NdSbTe4 [P4/nmm, #129] by optB86b-vdW (remark: 4f moments left out) => net moment 0.00 μB/atom
CsZnSF [Cmcm] by HSE06 => net moment 0.00 μB/atom
Re4IrAl2 [I4/mmm, #139] by r2SCAN => net moment 0.00 μB/atom
Sr3Ta2O8 [I41/a, #88] by r2SCAN => net moment 0.00 μB/atom